Computed values

ZnIrNi₂ [Pmm2]; DFT (r2SCAN); C44: 31.4 GPa; C55: 109 GPa; C66: 92.0 GPa
tellurium dibromide [P1]; hybrid DFT (HSE06); calculated lowest direct bandgap: 1.92 eV; calculated band gap with SOC: 1.54 eV; calculated direct band gap with SOC: 1.56 eV
BaPoO₃ [P2₁/m]; hybrid DFT (HSE06); calculated energy band gap: 2.34 eV
YNb6Sn6 [Immm]; DFT (r2SCAN); Re ε_r at 633 nm wavelength: 1.7; imaginary part of the relative permittivity at 633 nm: 19